First-principles data

Formula, Symmetry, Functional, Result
AgPdY4, F-43m, r²SCAN, imaginary dielectric function ε2 (interband only) at 0.5 eV 71; imaginary dielectric function ε2 (interband only) at 0.75 eV 39; imaginary dielectric function ε2 (interband only) at 1 eV 29; imaginary dielectric function ε2 (interband only) at 1.25 eV 26; imaginary dielectric function ε2 (interband only) at 1.5 eV 23; imaginary dielectric function ε2 (interband only) at 2 eV 20
TiYF7, P21/c, r²SCAN, ∂Eg/∂p 47.7 meV/GPa; calculated V(dE_g/dV) -2.64 eV; calculated hydrostatic deformation potential of the lowest direct gap (dE/d ln V) -2.80 eV; bulk modulus 55.4 GPa
BaThP2O8, C2, r²SCAN, "electron occupation of the 5p subshell per barium atom 6.0; barium 5p band centre (filled states only, valence band top at zero) -9.86 eV; electron occupation of the 6d subshell per thorium atom 1.3; thorium 6d band centre (filled states only, valence band top at zero) -3.64 eV; electron occupation of the 5f subshell per thorium atom 0.6; thorium 5f band centre (filled states only, valence band top at zero) -2.22 eV"
GaRhCoV, F-43m, r²SCAN, electron occupation of the 3d subshell per vanadium atom 3.8; barycentre of the filled part of the V 3d band referenced to the Fermi energy -2.32 eV; electron occupation of the 3d subshell per cobalt atom 7.8; barycentre of the filled part of the Co 3d band referenced to the Fermi energy -2.30 eV; electron occupation of the 4d subshell per rhodium atom 8.3; barycentre of the filled part of the Rh 4d band referenced to the Fermi energy -3.49 eV
C6H5N5, P-1, r2SCAN+rVV10, calculated minimum vertical gap between the valence and conduction bands 3.90 eV
Y2PdGa2, C2/m, r²SCAN, electron occupation of the 4d subshell per yttrium atom 1.9; barycentre of the filled part of the Y 4d band referenced to the Fermi energy -1.95 eV; electron occupation of the 4d subshell per palladium atom 9.2; barycentre of the filled part of the Pd 4d band referenced to the Fermi energy -3.36 eV; electron occupation of the 4s subshell per gallium atom 1.1; barycentre of the filled part of the Ga 4s band referenced to the Fermi energy -6.35 eV
Ir4MgLa2Si3, P-4m2, r²SCAN, imaginary dielectric function ε2 (interband only) at 0.5 eV 26; imaginary dielectric function ε2 (interband only) at 0.75 eV 27; imaginary dielectric function ε2 (interband only) at 1 eV 24; imaginary dielectric function ε2 (interband only) at 1.25 eV 25; imaginary dielectric function ε2 (interband only) at 1.5 eV 20; imaginary dielectric function ε2 (interband only) at 2 eV 15
Rb5AsS4Cl2, Amm2, r2SCAN+rVV10, "sulfur 3p band centre (filled states only, valence band top at zero) -1.31 eV; electron occupation of the 3p subshell per chlorine atom 5.8; chlorine 3p band centre (filled states only, valence band top at zero) -2.21 eV"